| crystal | space group | system | method | remark | result |
|---|---|---|---|---|---|
| Sc$_2$Sr$_2$BaO$_6$ | I4/mmm | - | HSEsol | - | calculated smallest direct gap 3.283 eV; hole effective mass m$_h$* harmonically averaged over directions 1.263 m0 |
| NpAsTe | P4/nmm | (100) facet, d$_{slab}$ = 8.1 Å | optB86b-vdW+SOC | - | magnetic moment per atom 1.11 μB/atom |
| HgP2 | P-3m1 | neutral Hg vacancy, 27-atom cell | rVV10 | - | average outward relaxation of the first-neighbor shell around the defect -0.038 Å; maximum change in position of a host atom 0.089 Å |
| In$_2$Zr | - | (001) slab, roughly 14 Å in thickness, outermost In sites occupied by Al | HSE06 | - | calculated energy gap 0.00 eV |
| Al$_{12}$W | Im$\bar{3}$ | - | BEEF-vdW | - | density of states within about 0.4 eV of the Fermi energy 0.339 states/eV per atom |
| PtTiSi$_2$ | Pmn2$_1$ | (010) facet, d$_{slab}$ = 5.6 Å | PBEsol | - | work function Φ 4.26 eV |
| Zn$_4$NiMg$_5$ | P4/mmm | (110) facet, d$_{slab}$ = 4.5 Å | PBEsol | doubtful: the cells may differ in a second way, such as a distortion that only some of them made, so their differences needn't come from the stated change | work function Φ 3.69 eV |
| AgSnBi | F-43m | neutral Sn interstitial, 24-atom cell | HSE06 | - | density of states within about 0.4 eV of the Fermi energy 0.303 states/eV per atom |
| ordered Y$_2$AgIn$_{0.5}$Ga$_{0.5}$ | R$\bar{3}$m | (11$\bar{2}$0) facet, d$_{slab}$ = 10.2 Å | PBEsol | - | density of states within about 0.2 eV of the Fermi energy 0.876 states/eV per atom |
| Au$_3$Pt | - | (11$\bar{2}$0) slab, t$_{film}$ ≈ 7 Å, surface ∥ parent {110}_cubic, outermost Au → Ni | HSE06 | - | magnetic moment per atom 0.34 μB/atom |
| Zn$_4$AgLa$_2$Ge$_3$ | P$\bar{4}$m2 | - | PBEsol | - | density of states within about 0.4 eV of the Fermi energy 0.302 states/eV per atom |
| CuPdLaCa | Pm | - | HISS | - | density of states within about 0.4 eV of the Fermi energy 0.542 states/eV per atom |